DFT results

compound  space group  case  method  remark  formation energy [eV]
trigonal ordered Sn0.5Si0.5C  P3m1  neutral vacant Sn site (site 2 of 2), 32-atom cell, from the pure elements  PBEsol  -  5.85
hexagonal HCdOCl  P63mc  neutral vacant Cd site, 32-atom cell, from the pure elements  RPBE  doubtful: it includes the strain energy of another functional's geometry  5.83